gas-phase ligand exchange NbH3Cp2 + Al(CH3)3 → NbH2(CH3)Cp2 + AlH(CH3)2 by PW6B95-D3(BJ)//ωB97X-D3(BJ) (remark: not checked against measurements) => enthalpy of the singlet transition state relative to the separated reactants at 298 K 92.9 kJ mol⁻¹
the gas-phase reaction GaF3 + H2O → GaF2(OH) + HF by r²SCAN-D4//PBE0-D3(BJ) (remark: not checked against measurements; the saddle lies below the separated products; the reactants first form a complex; the barrier from the reactants' complex may be much higher) => one-step barrier height in enthalpy at 298 K with respect to the free reactants -43.9 kJ mol⁻¹
gas-phase reaction MoF6 + H2O → MoF5(OH) + HF by ωB97M(2)//PBE0-D3(BJ) (remark: not checked against measurements; the barrier from the reactants' complex may be much higher) => one-step barrier height in enthalpy at 298 K with respect to the free reactants 67.7 kJ mol⁻¹
gas-phase reaction Sn(NEt2)4 → SnH(NEt2)3 + EtN=CHMe by PBE0-D3(BJ) (remark: not checked against measurements) => single-step barrier height in enthalpy at 298 K 204.9 kJ mol⁻¹, one-step entropy change on activation at 298 K and 1 bar -2 J/(mol K)
gas-phase reaction Mg(iPr)2 → MgH(iPr) + propene by ωB97M(2)//PBE0-D3(BJ) (remark: not checked against measurements) => single-step barrier height in enthalpy at 298 K 139.0 kJ mol⁻¹
gas-phase reaction RuCp(dmpd) + H2 → RuCpH + Hdmpd, dmpd: 2,4-dimethylpentadienyl by CCSD(T)//PBE0-D3(BJ) (remark: not checked against measurements; the saddle lies below the separated products; oxidative addition wasn't searched) => one-step barrier height in enthalpy at 298 K with respect to the free reactants 200.2 kJ mol⁻¹
gas-phase reaction MoOF4 + Si(NH2)(OSiH3)3 → Mo(NHSi(OSiH3)3)(OH)F4, second reactant: a molecular model of an amino group on oxide; surface modeled: silicon oxynitride by r²SCAN-D4//ωB97X-D3(BJ) (remark: not checked against measurements) => enthalpy of the singlet transition state relative to the separated reactants at 298 K 110.3 kJ mol⁻¹
gas-phase silylation Ti(N(CH3)2)2Cl2 + SiH4 → Ti(N(CH3)2)(SiH3)Cl2 + HN(CH3)2 by r²SCAN-D4//ωB97X-D3(BJ) (remark: not checked against measurements) => enthalpy of the singlet transition state relative to the separated reactants at 298 K 129.1 kJ mol⁻¹
homogeneous gas reaction in which Zn(CH3)2 and Si2H6 swap ligands to yield ZnH(CH3) and CH3SiH2SiH3 by r²SCAN-D4//ωB97X-D3(BJ) (remark: not checked against measurements) => enthalpy of the singlet transition state relative to the separated reactants at 298 K 126.8 kJ mol⁻¹
gas-phase reaction AsH2(NEtMe) → AsH + HNEtMe by PBE0-D3(BJ) (remark: not checked against measurements; the products need a change of spin) => single-step barrier height in enthalpy at 298 K 166.2 kJ mol⁻¹, one-step entropy change on activation at 298 K and 1 bar -1 J/(mol K)
oxidative addition reaction Rh(acac)(CO) + CH3OH → RhH(CH3O)(acac)(CO) in the gas phase, acac: acetylacetonate by ωB97M-V//ωB97X-D3(BJ) (remark: this method missed its lab check on activation energies) => enthalpy of the singlet transition state relative to the separated reactants at 298 K 14.0 kJ mol⁻¹
homogeneous gas reaction in which NbI5 and SiH2Cl2 swap ligands to yield NbClI4 and SiH2ClI by r²SCAN-D4//ωB97X-D3(BJ) (remark: not checked against measurements) => enthalpy of the singlet transition state relative to the separated reactants at 298 K 77.0 kJ mol⁻¹
gas-phase abstraction pathway from YCl3 + H to YCl2 + HCl by r²SCAN-D4//ωB97X-D3(BJ) (remark: the same calculation in ωB97M-V missed its lab check on activation energies; the saddle lies below the separated products) => enthalpy of activation at 298 K (doublet pathway, from separated reactants) 46.4 kJ mol⁻¹
gas-phase reaction BH3 + NH3 → BH2(NH2) + H2 by ωB97M-V//PBE0-D3(BJ) (remark: not checked against measurements; the barrier from the reactants' complex may be much higher) => one-step barrier height in enthalpy at 298 K with respect to the free reactants 28.6 kJ mol⁻¹, Gibbs free energy of activation at 298 K and 1 bar (one step, relative to separated reactants) 69 kJ mol⁻¹, Gibbs free energy of activation at 500 K and 1 bar (one step, relative to separated reactants) 97 kJ mol⁻¹, Gibbs free energy of activation at 700 K and 1 bar (one step, relative to separated reactants) 125 kJ mol⁻¹
gas-phase reaction Al(CH3)3 + SiF(OSiH3)3 → Al(CH3)2F + Si(CH3)(OSiH3)3, second reactant: a molecular model of a fluoride; surface modeled: silica by PBE0-D3(BJ)//ωB97X-D3(BJ) (remark: not checked against measurements) => enthalpy of the singlet transition state relative to the separated reactants at 298 K 36.9 kJ mol⁻¹
the gas-phase protolysis WF6 + CH3CH(CH3)OH → W(CH3CH(CH3)O)F5 + HF by PW6B95-D3(BJ)//ωB97X-D3(BJ) (remark: the same calculation in ωB97M-V missed its lab check on activation energies) => enthalpy of the singlet transition state relative to the separated reactants at 298 K 45.8 kJ mol⁻¹
gas-phase reaction Zn(OiPr)2 → Zn(OH)(OiPr) + propene by ωB97M-V//PBE0-D3(BJ) (remark: not checked against measurements) => single-step barrier height in enthalpy at 298 K 252.3 kJ mol⁻¹, one-step activation free energy at 298 K and 1 bar 248 kJ mol⁻¹, one-step activation free energy at 500 K and 1 bar 245 kJ mol⁻¹, one-step activation free energy at 700 K and 1 bar 242 kJ mol⁻¹
protonolysis reaction SiCl(CH3)3(g) + HCOOH(g) → Si(CH3)3(OCHO)(g) + HCl(g) by ωB97M-V//ωB97X-D3(BJ) (remark: this method missed its lab check on activation energies) => enthalpy of the singlet transition state relative to the separated reactants at 298 K 93.3 kJ mol⁻¹
oxygen atom transfer between WOCl4 and CO to give WCl4 and CO2 in the gas phase by ωB97M-V//ωB97X-D3(BJ) (remark: this method missed its lab check on activation energies; part of the path wasn't followed, so the barrier may be higher; a far lower saddle may exist; strong spin-orbit coupling is left out) => enthalpy of the singlet transition state relative to the separated reactants at 298 K 166.5 kJ mol⁻¹
gas-phase reaction AlMeCl2 + HF → AlFCl2 + CH4 by r²SCAN-D4//PBE0-D3(BJ) (remark: not checked against measurements; the reactants first form a complex; the barrier from the reactants' complex may be much higher) => one-step barrier height in enthalpy at 298 K with respect to the free reactants -34.3 kJ mol⁻¹
the gas-phase reaction La(iPr-amd)3 + H2O → La(OH)(iPr-amd)2 + HiPr-amd, iPr-amd: N,N'-diisopropylacetamidinato by ωB97M-V//PBE0-D3(BJ) (remark: not checked against measurements; the saddle lies below the separated products; the reactants first form a complex; the barrier from the reactants' complex may be much higher) => one-step barrier height in enthalpy at 298 K with respect to the free reactants -64.3 kJ mol⁻¹, Gibbs free energy of activation at 298 K and 1 bar (one step, relative to separated reactants) -13 kJ mol⁻¹, Gibbs free energy of activation at 500 K and 1 bar (one step, relative to separated reactants) 22 kJ mol⁻¹, Gibbs free energy of activation at 700 K and 1 bar (one step, relative to separated reactants) 56 kJ mol⁻¹
the gas-phase reaction MoO2F2 + SiH4 → MoO2HF + SiH3F by ωB97M-V//PBE0-D3(BJ) (remark: not checked against measurements) => one-step barrier height in enthalpy at 298 K with respect to the free reactants 67.1 kJ mol⁻¹, Gibbs free energy of activation at 298 K and 1 bar (one step, relative to separated reactants) 108 kJ mol⁻¹, Gibbs free energy of activation at 500 K and 1 bar (one step, relative to separated reactants) 137 kJ mol⁻¹, Gibbs free energy of activation at 700 K and 1 bar (one step, relative to separated reactants) 167 kJ mol⁻¹
the gas-phase reaction Li(NEtMe) → LiH + MeN=CHMe by ωB97M(2)//PBE0-D3(BJ) (remark: not checked against measurements; the saddle lies below the separated products) => single-step barrier height in enthalpy at 298 K 85.0 kJ mol⁻¹
gas-phase reaction Sb(OiPr)3 + NH3 → Sb(NH2)(OiPr)2 + iPrOH by PBE0-D3(BJ) (remark: not checked against measurements; the barrier from the reactants' complex may be much higher) => one-step barrier height in enthalpy at 298 K with respect to the free reactants 45.5 kJ mol⁻¹, Eyring activation entropy of one step at 298 K and 1 bar, with separated reactants as reference -156 J/(mol K)